Computed values

formula	symmetry	functional	formation energy per atom [eV/atom]
Ta5Ru	C2/m	PET-OMat-S (machine-learned potential)	-0.20
WRu2Zn	Fm-3m	PET-OMAD-S (machine-learned potential)	-0.09